Calculated properties

According to rVV10, lanthanum silver aluminum silicide (LaAgAlSi2) [I4mm, no. 107] has a density of states within about 0.2 eV of the Fermi level of 0.284 states/eV per atom.

At the LDA level, Zr4SiC2Sb [P-6m2] shows a density of states within about 0.2 eV of the Fermi level of 0.445 states/eV per atom.

According to r2SCAN+rVV10, ordered YScSe1.5S0.5 [Pm, no. 6] (-3% biaxial strain in the (001) plane) has a density of states within about 0.2 eV of the Fermi level of 0.256 states/eV per atom, an energy relative to the unstrained cell of 18.62 meV/atom and a mean in-plane stress, positive in tension of -4.757 GPa.

According to r2SCAN+SOC, Ca2Rh2Mg intermetallic [Immm, no. 71] has a density of states within about 0.2 eV of the Fermi level of 0.472 states/eV per atom.

At the GGA-PBEsol level, BaY3 intermetallic [P4/mmm, no. 123] shows a density of states within about 0.2 eV of the Fermi level of 1.663 states/eV per atom, a mean Fermi velocity of 2.630 10⁵ m/s, a Drude plasma energy (mean over directions) of 3.583 eV, a Drude plasma energy (in the basal plane) of 4.001 eV, a Drude plasma energy (along c) of 2.548 eV and a resistivity times mean free path, ρλ (mean over directions) of 12.95 10⁻¹⁶ Ω m².

At the LDA level, NbCo3Al2 intermetallic [P4/mmm, no. 123] (at 10 GPa) shows a density of states within about 0.2 eV of the Fermi level of 0.487 states/eV per atom.

According to HSE06, Ta2Ru intermetallic [I4/mmm, no. 139] has a density of states within about 0.2 eV of the Fermi level of 0.520 states/eV per atom and a mean Fermi velocity of 5.212 10⁵ m/s.

According to rVV10, VN2S6 [R3, no. 146] (+0.75% biaxial strain in the (0001) plane) has a density of states within about 0.2 eV of the Fermi level of 0.430 states/eV per atom, an energy relative to the unstrained cell of 0.822 meV/atom and a mean in-plane stress, positive in tension of 0.983 GPa.